Simulation summary

Pm-3n Nb3Te(110) on C2/c Ta2O5(100) / r2SCAN+rVV10 / shortest interfacial contact distance: 2.12 Å / interface dipole Δ: -0.907 eV
Amm2 BaTiO3(100) on F-43m ScNiSb(100) / r2SCAN+rVV10 / shortest interfacial contact distance: 1.82 Å
Co2AlSi2 (01-11)/MgO (100) stack / r2SCAN+rVV10 / shortest interfacial contact distance: 1.84 Å / interface dipole Δ: 2.47 eV
CuRhO2 (01-12)/cubic C (111) stack / r2SCAN+rVV10 / shortest interfacial contact distance: 1.42 Å
YbPd (110)/Ge (110) stack / r2SCAN+rVV10 / shortest interfacial contact distance: 2.59 Å / interface dipole Δ: -1.66 eV
P6/mmm AlB2(10-11) on Cmc21 Sr2Nb2O7(010) / r2SCAN+rVV10 / shortest interfacial contact distance: 1.82 Å / interface dipole Δ: 0.381 eV
Cu (100)/CaWO4 (101) stack, coincidence cell 3 / r2SCAN+rVV10 / shortest interfacial contact distance: 2.08 Å / interface dipole Δ: 1.46 eV
I41md NbAs(001) on R-3m Ba2NF(10-14) / r2SCAN+rVV10 / shortest interfacial contact distance: 1.87 Å / interface dipole Δ: 3.49 eV
Au (111)/CaSnF6 (01-12) stack / r2SCAN+rVV10 / shortest interfacial contact distance: 2.67 Å / interface dipole Δ: -0.324 eV
cubic C (110)/trigonal SiO2 (10-10) stack, coincidence cell 3 / r2SCAN+rVV10 / shortest interfacial contact distance: 1.41 Å
PdSe2 (001)/GaAs (100) stack, coincidence cell 2 / r2SCAN+rVV10 / shortest interfacial contact distance: 2.40 Å / interface dipole Δ: -0.894 eV
Fm-3m Ag(111) on P63/mmc WS2(0001), fit 2 / r2SCAN+rVV10 / shortest interfacial contact distance: 2.75 Å / interface dipole Δ: 0.260 eV